Calculated properties

Formula	Space group	Method	Result
tetragonal LaRhAl3	I4mm, no. 107	DFT-r2SCAN	number of electrons in occupied 5d states per La atom 2.1; centroid of the occupied La 5d PDOS (EF = 0) -2.17 eV; number of electrons in occupied 4f states per La atom 0.2; centroid of the occupied La 4f PDOS (EF = 0) -1.52 eV; number of electrons in occupied 4d states per Rh atom 8.5; centroid of the occupied Rh 4d PDOS (EF = 0) -2.52 eV
tetragonal HfGeAs	P4/nmm, no. 129	DFT-r2SCAN	number of electrons in occupied 4p states per As atom 3.6; centroid of the occupied As 4p PDOS (EF = 0) -2.75 eV
rhombohedral Cu3Co3Te8	R-3m, no. 166	DFT-r2SCAN	number of electrons in occupied 5p states per Te atom 4.3; centroid of the occupied Te 5p PDOS (EF = 0) -3.51 eV
Fr2ZrI6	Fm-3m	r2SCAN+rVV10	number of electrons in occupied 4d states per Zr atom 2.6; number of electrons in occupied 5p states per I atom 5.4; mean energy of the filled iodine 5p states measured from the valence band edge -1.42 eV
monoclinic BaAg2GeF8	P2/m, no. 10	DFT-r2SCAN	number of electrons in occupied 4d states per Ag atom 9.9; mean energy of the filled silver 4d states measured from the valence band edge -1.10 eV; number of electrons in occupied 5p states per Ba atom 5.9; mean energy of the filled barium 5p states measured from the valence band edge -10.99 eV; number of electrons in occupied 4s states per Ge atom 0.5; mean energy of the filled germanium 4s states measured from the valence band edge -9.28 eV
orthorhombic ZrFe	Cmcm, no. 63	DFT-r2SCAN	number of electrons in occupied 4d states per Zr atom 3.2; centroid of the occupied Zr 4d PDOS (EF = 0) -1.96 eV; number of electrons in occupied 3d states per Fe atom 6.7; centroid of the occupied Fe 3d PDOS (EF = 0) -2.68 eV
trigonal RbSrCrCl6	P-31c, no. 163	r2SCAN+U+rVV10	number of electrons in occupied 4p states per Rb atom 6.0; mean energy of the filled rubidium 4p states measured from the valence band edge -8.40 eV; number of electrons in occupied 3d states per Cr atom 4.4; mean energy of the filled chromium 3d states measured from the valence band edge -1.75 eV; number of electrons in occupied 3p states per Cl atom 5.6; mean energy of the filled chlorine 3p states measured from the valence band edge -1.34 eV
triclinic CsLi2OsBr8	P-1, no. 2	r2SCAN+rVV10	number of electrons in occupied 5p states per Cs atom 6.0; mean energy of the filled cesium 5p states measured from the valence band edge -6.61 eV; number of electrons in occupied 5d states per Os atom 6.1; mean energy of the filled osmium 5d states measured from the valence band edge -3.58 eV; number of electrons in occupied 4p states per Br atom 5.4; mean energy of the filled bromine 4p states measured from the valence band edge -1.64 eV